orthorhombic Ti3Ta2NbMn6Ge5Si (Amm2); DFT (r2SCAN); cell volume per atom: 15.1 A^3/atom
tetragonal NdAlBi2 (I4/mcm); r²SCAN+rVV10; cell volume per atom: 28.3 A^3/atom
tetragonal WBi3 (P4/nmm); r²SCAN+rVV10; cell volume per atom: 29.0 A^3/atom
tetragonal Sr2TaWO6 (I4/m); DFT (r2SCAN); cell volume per atom: 13.0 A^3/atom